| compound | space group | system | functional | remark | result |
|---|---|---|---|---|---|
| 2H-MoSe2 | P63/mmc | Y on Mo's site | hybrid DFT (HSE06) | - | closest yttrium–selenium distance, charge state -3 2.69 angstrom; off-center distance of the Y dopant, charge state -3 0.01 angstrom |
| anatase TiO2 co-doped with 1 Y and 1 V on Ti sites per 8 formula units | - | energetically most favorable arrangement found, no external stress, Cm space group, axes of the anatase parent cell with a ≤ b | DFT (PBEsol) | the same calculation in r2SCAN+rVV10 missed its lab check; functionals give different space groups; the cell is polar, so this may be a frozen ferroelectric's response | soft-mode wavenumber along a 30 cm-1; b-axis soft-mode frequency 90 cm-1; c-axis soft-mode frequency 176 cm-1; soft-mode fraction of the ionic dielectric tensor component ε_ion,aa 0.90; soft-mode dielectric strength normalised to the sum over all polar phonons (E ∥ b) 0.14; fraction of the c-axis ionic permittivity due to the soft mode 0.23 |
| monoclinic (P21/c) HfO2 with Mg on 3.12% of the cation sites and compensating vacancies on 1.56% of the O sites | - | clamped to the polar phase's (111) plane at -1% biaxial strain, in its own lowest orientation, one quasi-random Hf31MgO63 cell | r²SCAN+rVV10 | not checked against measurements; the monoclinic phase is strongly distorted | shortest edge length of the pseudo-cubic unit cell 5.032 angstrom; bpc (apc ≤ bpc ≤ cpc) 5.148 angstrom; pseudocubic long-axis length 5.353 angstrom |
| bare Ru(0001) surface | - | reaction [C6H15O3Si]* + Ru(EtCp)2 → EtCp* + [C6H15O3Si]Ru(EtCp)* (Ru(EtCp)2 = bis(ethylcyclopentadienyl)ruthenium) at a full inhibitor layer of trimethoxy(propyl)silane (bound by Si(nPr)(OMe)3 → SiC6H15O3* + ½ H2; 1.9 per nm²), in-plane cell area 1.57 nm² | r²SCAN+rVV10 | - | length of the reacting Ru–O bond in the transition-state structure 2.22 angstrom; reacting Ru-C distance at the transition state, shortest of 6 2.24 angstrom; longest reacting Ru–C bond distance in the transition-state structure, of 6 4.73 angstrom |
| InGaZnO4 in a low-density amorphous state at 4.75 g/cm³ | - | Ga atom (bonded to 4 O; 3.01 Å from the defect) at an O vacancy holding two H (charge 0; as two H on metals; the missing O was bonded to 2 In, 1 Ga and 1 Zn; nearest metals In at 2.0 Å, Ga at 2.3 Å, In at 2.5 Å, Zn at 2.5 Å and Zn at 3.4 Å) | DFT (r2SCAN) | such values missed their lab check; a learned potential made the glass | C_Q(⁷¹Ga) -20.0 MHz; electric field gradient asymmetry parameter 0.34 |
| a single Ru adatom at a B step (with a triangular microfacet) of Ni(111) | - | - | transition-state theory on RPBE | the same calculation in r2SCAN+rVV10 missed its lab check on barriers; the adatom is metastable, as it's lower once it enters or rearranges the surface; only a scale, as the barrier is under 3 kT | intralayer hop rate per path on the terrace, 100 °C 1.6e+11 s⁻¹; intralayer hop rate per path on the terrace, 250 °C 3.3e+11 s⁻¹; intralayer hop rate per path on the terrace, 400 °C 5e+11 s⁻¹ |
| As1 Cu2 | No. 129 | - | r²SCAN + Boltzmann transport | this method missed its lab check | phonon-limited electrical resistivity along a at 373 K 15.8 uOhm cm; ρc(373 K), phonon-limited 21.4 uOhm cm; direction-averaged phonon-limited resistivity at 373 K 17.3 uOhm cm |
| the gas-phase ligand exchange GaF3 + AlH3 → GaHF2 + AlH2F | - | - | transition-state theory with Eckart tunneling on PBE0-D3(BJ)//ωB97X-D3(BJ) | not checked against measurements; in ωB97M-V at 300 °C it's limited by collisions, so only an upper bound; overstated, as the saddle lies below the reactants; the pair may be trapped as a complex | base-10 logarithm of the limiting high-pressure rate constant k∞ in cm³ molecule⁻¹ s⁻¹ at 100 °C -9.3; base-10 logarithm of the limiting high-pressure rate constant k∞ in cm³ molecule⁻¹ s⁻¹ at 200 °C -9.3; base-10 logarithm of the limiting high-pressure rate constant k∞ in cm³ molecule⁻¹ s⁻¹ at 300 °C -9.3; base-10 logarithm of the limiting high-pressure rate constant k∞ in cm³ molecule⁻¹ s⁻¹ at 400 °C -9.2 |
| non-polar orthorhombic (Pbcn) HfO2 with La on 6.25% of the cation sites and Ta on 6.25% of the cation sites | - | stress-free, one quasi-random Hf28La2Ta2O64 cell | HSE06 on r²SCAN+rVV10 geometries | not checked against measurements | E_HOMO − E_HOMO(polar Pca2_1 phase), anion-aligned -0.28 eV; conduction-band offset relative to the polar Pca21 phase (anion-aligned) 0.20 eV |
| bulk GaN (P63mc) in which sulfur occupies 2.78% of the nitrogen positions (impurity density 1.2×10²¹ cm⁻³) | - | periodic dopants in charge state q = 0, undoped lattice parameters from r2SCAN, w/o SOC | TASK on r²SCAN geometries | the same calculation in HSE06 missed its lab check | Fermi energy EF above the valence-band maximum (VBM) 4.291 eV; increase in the optical gap ΔEg,opt 1.496 eV; electron effective mass from the plasma frequency 0.450 m_0; bare plasma energy 1.93 eV |
| Si–O bond cleavage in Si(OH)3-OSi(OH)3 (SiO2 cluster model) by HF with HCl in aqueous solution | - | 3 extra explicit H2O, [preassociated etchant] = 1 M, associative mechanism | LC-ωPBE-D3(BJ)/SMD//B3LYP-D4 | this method missed its lab check | Gibbs energy change ΔG for forming the prereaction complex from the separated reactants at 25 °C 13.5 kJ/mol; free energy of TS1 (Si–F formation with H transfer) relative to the isolated reactants at 25 °C 53.5 kJ/mol; Gibbs free energy of the first intermediate (adduct) relative to the separated reactants at 25 °C 29.7 kJ/mol; free energy of intermediate 2 (an adduct) with respect to the isolated reactants at 25 °C 23.2 kJ/mol; ΔG(TS3, Si–O cleavage) vs. separated reactants at 25 °C 32.1 kJ/mol; Gibbs free energy of the product complex relative to the separated reactants at 25 °C 9.2 kJ/mol |
| elementary step CH2CHCH2* + O* → CH2CHCH* + OH* on Rh(111) | - | - | harmonic transition-state theory on r²SCAN+rVV10//rev-vdW-DF2 | the same calculation in rev-vdW-DF2 missed its lab check on barriers; the slab's lower magnetic state isn't used | lg(kf/s⁻¹) at 200 °C, site-normalised, unit coverages -1.8; lg(kf/s⁻¹) at 300 °C, site-normalised, unit coverages 0.7; lg(kf/s⁻¹) at 400 °C, site-normalised, unit coverages 2.6; base-10 logarithm of the per-site reverse rate constant in s⁻¹ at 300 °C and unit coverages 2.9 |